When CrNiSb (P-62m) (+0.5% biaxial strain in the (0001) plane) is calculated with GGA-PBEsol, the strain normal to the (0001) plane is -0.624 %.